HSE06 on r2SCAN geometries gives a Ga atom (bonded to 4 O at 1.83 to 1.92 Å) in amorphous oxide of Ga and Zn in the atomic ratio 1:1 (sample 4, generated by quenching, no defect introduced) (remark: such values missed their lab check; a learned potential made the glass) a gallium-71 quadrupolar coupling C_Q of 13.7 MHz.

HSE06 on r2SCAN geometries gives a Ga atom (bonded to 4 O at 1.83 to 1.96 Å) in amorphous indium gallium zinc oxide with an atomic ratio of In:Ga:Zn = 1:4:1 (sample 8, generated by quenching, no defect introduced) (remark: such values missed their lab check; a learned potential made the glass) a gallium-71 quadrupolar coupling C_Q of 25.3 MHz.

DFT-r2SCAN predicts that a Ga atom (bonded to 4 O; to 5 O without the defect; 3.43 Å from the defect) at interstitial H (charge +1; as a hydroxyl; nearest metals Ga at 2.5 Å, Ga at 2.6 Å, Ga at 2.7 Å, Zn at 2.9 Å and Ga at 2.9 Å) in amorphous oxide of Ga and Zn in the atomic ratio 2:1 (remark: such values missed their lab check; a learned potential made the glass; includes a lasting rearrangement of the glass) has a gallium-71 quadrupolar coupling C_Q of 10.1 MHz and an asymmetry parameter η of the electric field gradient tensor of 0.26.

LAK on r2SCAN geometries gives a Ga atom (with a share of the trapped electrons; neighbours O at 1.88, 1.91, 2.04 and 2.12 Å; nearest metal In at 2.75 Å; 2.75 Å from the defect) at interstitial H (charge -1; as a hydroxyl; nearest metals Zn at 2.4 Å, Zn at 2.4 Å, Zn at 2.4 Å, Ga at 2.6 Å and In at 2.7 Å) in amorphous indium gallium zinc oxide with an atomic ratio of In:Ga:Zn = 5:1:6 (remark: such values missed their lab check; a learned potential made the glass; it may ionize in a larger cell; metals trap two of the electrons, and in HSE06 such forms are almost never as stable as charge +1; includes a lasting rearrangement of the glass) a gallium-71 quadrupolar coupling C_Q of 12.4 MHz and an asymmetry parameter η of the electric field gradient tensor of 0.71.

HSE06 on r2SCAN geometries gives a Ga atom (bonded to 4 O; to 5 O without the defect; 2.30 Å from the defect) at an O vacancy (charge +2; the missing O was bonded to 1 In, 2 Ga and 1 Zn; nearest metals In at 1.9 Å, Ga at 2.2 Å, Zn at 2.2 Å, Ga at 2.3 Å and Zn at 2.9 Å) in amorphous indium gallium zinc oxide with an atomic ratio of In:Ga:Zn = 2:1:1 (remark: such values missed their lab check; a learned potential made the glass) a gallium-71 quadrupolar coupling C_Q of -12.4 MHz.

LAK on r2SCAN geometries predicts that a Ga atom (bonded to 4 O; 3.35 Å from the defect) at an O vacancy (charge 0; the missing O was bonded to 3 Ga; nearest metals Ga at 1.4 Å, Ga at 1.5 Å, Ga at 2.8 Å, Ga at 3.2 Å and Ga at 3.3 Å) in amorphous Ga2O3 (remark: such values missed their lab check; a learned potential made the glass) has a gallium-71 quadrupolar coupling C_Q of 16.6 MHz.

DFT-r2SCAN gives a Ga atom (bonded to 4 O; 2.46 Å from the defect) at interstitial H (charge -1; as H on metal; nearest metals In at 1.8 Å, Ga at 2.5 Å, Zn at 2.7 Å, In at 3.0 Å and Ga at 3.1 Å) in amorphous indium gallium zinc oxide with an atomic ratio of In:Ga:Zn = 3:2:1 (remark: such values missed their lab check; a learned potential made the glass; usually not the lowest form at this charge) a gallium-71 quadrupolar coupling C_Q of 10.4 MHz and an asymmetry parameter η of the electric field gradient tensor of 0.68.

LAK on r2SCAN geometries predicts that a Ga atom (bonded to 5 O; 2.91 Å from the defect) at interstitial H (charge -1; as H on metal; nearest metals Ga at 1.8 Å, In at 1.9 Å, Ga at 2.5 Å, Ga at 2.9 Å and Ga at 3.1 Å) in amorphous oxide of In and Ga in the atomic ratio 2:1 (remark: such values missed their lab check; a learned potential made the glass; usually not the lowest form at this charge) has a gallium-71 quadrupolar coupling C_Q of -12.4 MHz.